Calculated properties

Compound; Symmetry; Case; Theory; Remark; Result
orthorhombic In₄GaB₂Sb₇; Imm2, No. 44; -; MACE-MPA-0 (machine-learned potential); -; "G_VRH 18.44 GPa; modulus of elasticity (Hill average) 49.07 GPa; ν (Hill average) 0.331; hardness (Vickers, empirical estimate) 2.784 GPa; v_L (polycrystal) 3.590 km/s; S-wave velocity of the polycrystalline material 1.806 km/s"
CoFe7; Fm-3m; -; EAM (force field); -; "G_VRH 28.85 GPa; modulus of elasticity (Hill average) 79.96 GPa; elastic stiffness coefficient c11 119.4 GPa; elastic stiffness coefficient c12 115.5 GPa; elastic stiffness coefficient c44 87.01 GPa; ν (Hill average) 0.386"
orthorhombic Nb₂V₂CN₃; Cmmm, No. 65; -; MACE-MPA-0 (machine-learned potential); -; "G_VRH 119.7 GPa; modulus of elasticity (Hill average) 316.1 GPa; ν (Hill average) 0.320; v_L (polycrystal) 7.990 km/s; S-wave velocity of the polycrystalline material 4.107 km/s; Θ_D (elastic) 635.7 K"
cubic Ba₆SnO₈; Fm3̄m, No. 225; -; GGA-PBEsol; -; "G_VRH 37.67 GPa; modulus of elasticity (Hill average) 97.58 GPa; elastic stiffness coefficient c12 51.02 GPa; elastic stiffness coefficient c44 34.65 GPa; ν (Hill average) 0.295"
rhombohedral strontium hexafluoroplumbate; R3̄, No. 148; -; GGA-PBEsol; -; "G_VRH 18.54 GPa; modulus of elasticity (Hill average) 48.96 GPa; elastic stiffness coefficient c11 73.96 GPa; elastic stiffness coefficient c12 34.16 GPa; elastic stiffness coefficient c13 19.61 GPa"
orthorhombic TiTaMo₄; Cmmm, No. 65; -; EAM (force field); -; "G_VRH 98.81 GPa; modulus of elasticity (Hill average) 258.0 GPa; ν (Hill average) 0.306; v_L (polycrystal) 5.804 km/s; S-wave velocity of the polycrystalline material 3.070 km/s; Θ_D (elastic) 404.0 K"
hexagonal FeAg₂Al₃Ga₃; P6̄2m, No. 189; -; MACE-MPA-0 (machine-learned potential); -; "G_VRH 21.05 GPa; modulus of elasticity (Hill average) 58.07 GPa; elastic stiffness coefficient c11 120.6 GPa; elastic stiffness coefficient c12 80.82 GPa; elastic stiffness coefficient c13 57.62 GPa; elastic stiffness coefficient c33 100.0 GPa"
tetragonal La₂DyAg; I4/mmm, No. 139; -; PET-OMat-S (machine-learned potential); -; "G_VRH 20.24 GPa; modulus of elasticity (Hill average) 50.83 GPa; elastic stiffness coefficient c11 60.08 GPa; elastic stiffness coefficient c12 23.50 GPa; elastic stiffness coefficient c13 25.53 GPa; elastic stiffness coefficient c33 44.97 GPa"
tetragonal Cd₅Li₄; I4/mmm, No. 139; -; PET-OMat-S (machine-learned potential); -; "G_VRH 10.68 GPa; modulus of elasticity (Hill average) 28.84 GPa; elastic stiffness coefficient c11 65.21 GPa; elastic stiffness coefficient c12 0.27 GPa; elastic stiffness coefficient c13 25.68 GPa; elastic stiffness coefficient c33 58.44 GPa"
hexagonal Hf₄C₂AsS; P6̄m2, No. 187; -; PET-OMat-S (machine-learned potential); -; "G_VRH 112.5 GPa; modulus of elasticity (Hill average) 276.0 GPa; elastic stiffness coefficient c11 289.6 GPa; elastic stiffness coefficient c12 87.82 GPa; elastic stiffness coefficient c13 114.9 GPa; elastic stiffness coefficient c33 303.5 GPa"
rhombohedral CsRb₃Gd₄Se₈; R3̄m, No. 166; -; HSE; -; "G_VRH 22.37 GPa; modulus of elasticity (Hill average) 55.71 GPa; elastic stiffness coefficient c11 70.87 GPa; elastic stiffness coefficient c12 19.53 GPa; elastic stiffness coefficient c13 20.56 GPa; elastic stiffness coefficient c33 65.14 GPa"
orthorhombic InGa₃AsSb₃; Amm2, No. 38; -; GGA-PBEsol; -; "G_VRH 28.35 GPa; modulus of elasticity (Hill average) 72.01 GPa; ν (Hill average) 0.270; hardness (Vickers, empirical estimate) 4.281 GPa; v_L (polycrystal) 4.020 km/s; S-wave velocity of the polycrystalline material 2.256 km/s"
cubic LuV₄Cu₃O₁₂; Im3̄, No. 204; -; GGA-PBEsol; doubtful; "G_VRH 116.2 GPa; modulus of elasticity (Hill average) 301.3 GPa; elastic stiffness coefficient c11 443.8 GPa; elastic stiffness coefficient c12 147.6 GPa; elastic stiffness coefficient c44 98.79 GPa; ν (Hill average) 0.296"
orthorhombic Ag₃CuAl₂; Amm2, No. 38; -; SevenNet-l3i5 (machine-learned potential); -; "G_VRH 15.50 GPa; modulus of elasticity (Hill average) 44.24 GPa; ν (Hill average) 0.427; v_L (polycrystal) 3.990 km/s; S-wave velocity of the polycrystalline material 1.427 km/s; Θ_D (elastic) 191.4 K"
trigonal TeSbCl; P3m1, No. 156; -; PBEsol+D3; doubtful: it relaxed to a cell whose proportions differ from the given one's by over 8%; "G_VRH 19.48 GPa; modulus of elasticity (Hill average) 49.60 GPa; elastic stiffness coefficient c11 75.75 GPa; elastic stiffness coefficient c12 22.30 GPa; elastic stiffness coefficient c13 25.77 GPa"
trigonal K₂Ta₂Se₃S; P3m1, No. 156; -; PET-OMat-S (machine-learned potential); -; "G_VRH 38.65 GPa; modulus of elasticity (Hill average) 96.47 GPa; elastic stiffness coefficient c11 116.5 GPa; elastic stiffness coefficient c12 49.64 GPa; elastic stiffness coefficient c13 28.52 GPa; elastic stiffness coefficient c33 128.4 GPa"
BaMgCu2P2; P-3m1; -; SevenNet-0 (machine-learned potential); -; "G_VRH 23.18 GPa; modulus of elasticity (Hill average) 63.45 GPa; elastic stiffness coefficient c11 130.6 GPa; elastic stiffness coefficient c12 70.53 GPa; elastic stiffness coefficient c13 64.11 GPa; elastic stiffness coefficient c33 87.85 GPa"
rhombohedral ordered CdSe₀.₈Te₀.₂; R3m, No. 160; -; PET-MAD-S 1.6 (machine-learned potential); -; "G_VRH 15.04 GPa; modulus of elasticity (Hill average) 40.59 GPa; elastic stiffness coefficient c11 68.88 GPa; elastic stiffness coefficient c12 34.03 GPa; elastic stiffness coefficient c13 31.05 GPa; elastic stiffness coefficient c33 73.55 GPa"
tetragonal Ta₂Ga; I4/mmm, No. 139; lattice fixed to that of Ta₂Cd; PET-OMat-S (machine-learned potential); -; "G_VRH 56.53 GPa; modulus of elasticity (Hill average) 144.2 GPa; elastic stiffness coefficient c11 170.5 GPa; elastic stiffness coefficient c12 123.6 GPa; elastic stiffness coefficient c13 49.70 GPa; elastic stiffness coefficient c33 185.9 GPa"
monoclinic Sc₂SSe₂; C2/m, No. 12; -; PET-MAD-S 1.6 (machine-learned potential); -; "G_VRH 39.13 GPa; modulus of elasticity (Hill average) 93.80 GPa; ν (Hill average) 0.199; v_L (polycrystal) 5.091 km/s; S-wave velocity of the polycrystalline material 3.122 km/s; Θ_D (elastic) 359.9 K"
tetragonal GaAsS₄; I4̄, No. 82; -; PET-OMat-S (machine-learned potential); -; "G_VRH 11.27 GPa; modulus of elasticity (Hill average) 27.45 GPa; elastic stiffness coefficient c11 30.87 GPa; elastic stiffness coefficient c12 -0.90 GPa; elastic stiffness coefficient c13 16.78 GPa; elastic stiffness coefficient c33 32.01 GPa"
tetragonal Ti₂Co₄GaAl; I4̄m2, No. 119; -; PET-OMat-S (machine-learned potential); -; "G_VRH 75.49 GPa; modulus of elasticity (Hill average) 196.7 GPa; highest phonon frequency at q = 0 for the cell used in the calculation 348.1 cm-1; E − E(P4/mmm order, 100% unlike pairs) 91.22 meV per atom; ν (Hill average) 0.303; v_L (polycrystal) 6.123 km/s"
monoclinic PbCdSSe; P2/m, No. 10; -; PET-OMAD-S (machine-learned potential); -; "G_VRH 28.19 GPa; modulus of elasticity (Hill average) 73.29 GPa; ν (Hill average) 0.300; v_L (polycrystal) 3.649 km/s; S-wave velocity of the polycrystalline material 1.950 km/s; Θ_D (elastic) 224.4 K"
tetragonal ordered GeS₀.₅Se₀.₅; P4/mmm, No. 123; -; DFT-LDA; -; "G_VRH 54.37 GPa; modulus of elasticity (Hill average) 130.5 GPa; elastic stiffness coefficient c11 141.8 GPa; elastic stiffness coefficient c12 68.86 GPa; elastic stiffness coefficient c13 7.32 GPa; elastic stiffness coefficient c33 203.0 GPa"
orthorhombic AgCuAuSn; Pmmm, No. 47; -; PET-OMat-S (machine-learned potential); -; "G_VRH 15.26 GPa; modulus of elasticity (Hill average) 43.30 GPa; ν (Hill average) 0.419; v_L (polycrystal) 3.104 km/s; S-wave velocity of the polycrystalline material 1.161 km/s; Θ_D (elastic) 150.1 K"
monoclinic CaCdAs; C2/m, No. 12; lattice fixed to that of CaZnAs; r²SCAN; -; "G_VRH 23.71 GPa; modulus of elasticity (Hill average) 64.90 GPa; ν (Hill average) 0.368; v_L (polycrystal) 4.525 km/s; S-wave velocity of the polycrystalline material 2.066 km/s"
PtPdCu3; Imm2; -; EAM (force field); -; "G_VRH 38.51 GPa; modulus of elasticity (Hill average) 105.4 GPa; ν (Hill average) 0.369; v_L (polycrystal) 3.817 km/s; S-wave velocity of the polycrystalline material 1.741 km/s; Θ_D (elastic) 249.3 K"
hexagonal CrMo₃C₂N₂; P6̄m2, No. 187; -; MACE-MPA-0 (machine-learned potential); -; "G_VRH 149.3 GPa; modulus of elasticity (Hill average) 396.6 GPa; elastic stiffness coefficient c11 567.9 GPa; elastic stiffness coefficient c12 263.9 GPa; elastic stiffness coefficient c13 282.2 GPa; elastic stiffness coefficient c33 702.8 GPa"
orthorhombic La₂CoN₃; Immm, No. 71; -; MACE-MPA-0 (machine-learned potential); doubtful: the cell is unstable against strain in DFT; "G_VRH 61.08 GPa; modulus of elasticity (Hill average) 160.4 GPa; ν (Hill average) 0.314; v_L (polycrystal) 5.601 km/s; S-wave velocity of the polycrystalline material 2.919 km/s; Θ_D (elastic) 397.6 K"
tetragonal Pt₄NiCd; P4/mmm, No. 123; -; MACE-MPA-0 (machine-learned potential); -; "G_VRH 66.71 GPa; modulus of elasticity (Hill average) 180.2 GPa; elastic stiffness coefficient c11 302.9 GPa; elastic stiffness coefficient c12 119.6 GPa; elastic stiffness coefficient c13 174.3 GPa; elastic stiffness coefficient c33 267.7 GPa"
orthorhombic Ca₄Ir₂NiPtN₄; Fmmm, No. 69; -; PET-OMat-S (machine-learned potential); -; "G_VRH 52.98 GPa; modulus of elasticity (Hill average) 136.8 GPa; ν (Hill average) 0.291; v_L (polycrystal) 5.007 km/s; S-wave velocity of the polycrystalline material 2.718 km/s; Θ_D (elastic) 354.7 K"
orthorhombic Mg₂PtPd₃; Cmmm, No. 65; -; PET-OMat-S (machine-learned potential); -; "G_VRH 44.04 GPa; modulus of elasticity (Hill average) 117.8 GPa; ν (Hill average) 0.338; v_L (polycrystal) 4.280 km/s; S-wave velocity of the polycrystalline material 2.118 km/s; Θ_D (elastic) 281.6 K"